Compound; Symmetry; System; Method; Remark; Energy of substitution [eV]
Ca2Pt3CuAl4; C222; substitutional cadmium impurity at the aluminum site (site 1 of 3), substitution level 1/12; SOGGA11; doubtful: it includes the strain energy of another functional's geometry; 1.50
Pt4S3Se3Te2; P1; V substituting for Pt (next to 5 S and 1 Se), 1 in 8; DFT-r2SCAN; doubtful: it includes the strain energy of another functional's geometry; -1.29
CaNi4Au8; C2/m; substitutional gallium impurity at the gold site (14-fold site), substitution level 1/16; DFT-PBEsol; -; -0.48
Ge2Sb2SeTe4; Cm; Sn substituting for Sb (next to 2 Se and 4 Te), 1 in 8; SOGGA11; doubtful: it includes the strain energy of another functional's geometry; -0.49
YCo2P2; P-3m1; substitutional bismuth impurity at the phosphorus site, substitution level 1/12; DFT-r2SCAN; -; 3.23
Ba2MgAu3Zn4; P-4m2; substitutional manganese impurity at the magnesium site, substitution level 1/4; DFT-r2SCAN; -; 0.55
Ta2NbWSe8; Pmm2; substitutional bismuth impurity at the selenium site (next to 1 Ta and 2 W), substitution level 1/16; r²SCAN-L; doubtful: it includes the strain energy of another functional's geometry; 2.14
MgScZr2C; P4/mmm; N substituting for C, 1 in 6; DFT-PBEsol; -; -2.44
Mn2CoAl; F-43m; substitutional lithium impurity at the cobalt site, substitution level 1/8; DFT-PBEsol; doubtful; 1.03
Mg2NiCu3; R-3m; Ca substituting for Mg, 1 in 8; DFT-r2SCAN; -; 0.02
A15 Ta3Sn; -; substitutional beryllium impurity at the tin site, substitution level 1/8; DFT-PBEsol; -; 1.34
SnS2; R-3m; substitutional tantalum impurity at the tin site (site 2 of 2), substitution level 1/12; DFT (LDA); doubtful: it includes the strain energy of another functional's geometry; -1.40
tetradymite-type Bi2Se2Te; -; substitutional cadmium impurity at the bismuth site, substitution level 1/14; r²SCAN+rVV10; -; 0.30
Sb2AsSe2; C2/m; substitutional tin impurity at the antimony site (3-fold site), substitution level 1/12; DFT (LDA); doubtful: it includes the strain energy of another functional's geometry; 0.24
GaAl2P2Sb; Imm2; substitutional selenium impurity at the antimony site, substitution level 1/5; DFT-r2SCAN; -; -0.39
Zr2PdAl3; R-3m; substitutional titanium impurity at the zirconium site, substitution level 1/8; DFT-r2SCAN; -; 0.51